DFT results

second intermediate in the aqueous cleavage of the B-O bond of B(OH)2-OSi(OH)3 (a cluster model of borosilicate glass) by NH3, 3 further explicit waters, etchant at 1 mol/L, associative path; at this point: adduct | ωB97M-V/SMD//B3LYP-D4 | B–O(leaving group) Wiberg bond index: 0.58 | IAO-derived charge of the boron center: 0.90 e | IAO charge on the leaving O: -0.76 e | B-N Wiberg bond order (new bond): 0.63
the third transition state in the aqueous cleavage of the B-O bond of B(OH)2-OSi(OH)3 (a cluster model of borosilicate glass) by H2F3⁻, 3 further explicit waters, etchant at 1 mol/L, associative path; at this point: B-O breaks | ωB97M-V/SMD//B3LYP-D4 | B–O(leaving group) Wiberg bond index: 0.29 | IAO-derived charge of the boron center: 0.99 e | IAO charge on the leaving O: -0.83 e
intermediate in the aqueous cleavage of the B-O bond of B(OH)F-OSi(OH)3 (a cluster model of borosilicate glass) by OH⁻, 3 further explicit waters, etchant at 1 mol/L, associative path; at this point: adduct | ωB97M-V/SMD//B3LYP-D4 | B–O(leaving group) Wiberg bond index: 0.78 | IAO-derived charge of the boron center: 0.94 e | IAO charge on the leaving O: -0.93 e
second transition state in the aqueous cleavage of the B-O bond of B(OH)2-OSi(OH)3 (a cluster model of borosilicate glass) by water (helped by NH3), 3 further explicit waters, etchant at 1 mol/L, associative path; at this point: B-O breaks | ωB97M-V/SMD//B3LYP-D4 | B–O(leaving group) Wiberg bond index: 0.27 | IAO-derived charge of the boron center: 0.90 e | IAO charge on the leaving O: -0.99 e